monoclinic Y-Fe-Al compound YFe3Al9 in #12 was studied in r²SCAN+DMFT at 600 K with a fixed double counting, paramagnetic, where its charge gap of the paramagnetic DMFT solution equals 0.0 eV, its instantaneous local moment from dynamical mean-field theory equals 1.857 μB and its DMFT local moment m_loc on long timescales equals 0.90 μB.

orthorhombic strontium tin iodide (Sr3SnI2) in #71 was studied in HSE06, where its calculated direct band gap equals 0.64 eV and its calculated electronic band gap Eg with SOC included equals 0.47 eV.

Within r2SCAN, tetragonal Fe-Tc-Ga compound Fe2TcGa in #139 is found to have a volumetric mass density of 8.95 g/cm^3, an energy relative to competing phases of 169 meV atom⁻¹, a cohesion energy of 4.59 eV atom⁻¹ and a N(EF) of 0.78 per eV per atom.

rhombohedral lithium manganese fluoride (Li2Mn3F8) in #166 (start: HSE06) was studied in DFT (HSE06), where its HSE06 starting-point band gap for G0W0 equals 4.56 eV.

Within r2SCAN, Mn2Co3Al in Cmmm is found to have a max. atomic moment of 2.95 μB, a magnetization of 1.38 T, a magnitude of the spin polarization at the Fermi level of 67 % and an energy change from FM to the most stable non-FM ordering of 50 meV per magnetic atom.

The (110) facet of monoclinic Co-Ir compound Co5Ir3 in #15 was studied in r2SCAN, where its surface formation energy equals 2.57 J/m².

Within r2SCAN, Ni4Ta2O9 in P-3c1 is found to have an atomic volume of 10.5 Å3/atom.

Within r2SCAN, NiAs-type IrSn in P63/mmc is found to have a volumetric mass density of 13.30 g/cm^3, an energy relative to competing phases of -20 meV atom⁻¹, a cohesion energy of 5.45 eV atom⁻¹ and a N(EF) of 0.37 per eV per atom.

Within PBEsol, orthorhombic titanium chromium germanide (Ti4Cr2Ge5) in #72 is found to have an enthalpy of formation of -0.56 eV atom⁻¹.

tetragonal chromium gallium nitride (Cr3GaN) in #115 was studied in r2SCAN, where its volumetric mass density equals 6.35 g/cm^3, its energy relative to competing phases equals 45 meV atom⁻¹, its cohesion energy equals 3.97 eV atom⁻¹ and its N(EF) equals 0.48 per eV per atom.

Within r2SCAN, La2ThH6 in I4/mmm is found to have a volumetric mass density of 6.53 g/cm^3, an energy relative to competing phases of 2 meV atom⁻¹, a cohesion energy of 3.79 eV atom⁻¹ and a N(EF) of 0.25 per eV per atom.

Within r2SCAN, orthorhombic lanthanum indium oxide (La3InO6) in #36 is found to have a net spin moment of 0.00 μB per atom.

cubic CdPo in #216 was studied in r²SCAN+rVV10, where its enthalpy of formation equals -0.30 eV atom⁻¹.

The (101) facet of tetragonal Zr-Ni-Al compound ZrNi2Al5 in #139 (NSP calculation) was studied in r2SCAN, where its surface formation energy equals 1.82 J/m².

monoclinic Bi3SbS6 in #11 was studied in HSE06, with r²SCAN's spin-orbit correction, where its calculated band gap Eg in the photovoltaic cell equals 1.26 eV.

tetragonal Fe-Ni-Zn compound Fe3Ni12Zn in #123 was studied in r²SCAN with spin-orbit coupling, self-consistent, where its K (self-consistent r2SCAN+SOC) equals -0.26 MJ/m³ and its MAE per magnetic atom (r2SCAN, self-consistent) equals -0.019 meV.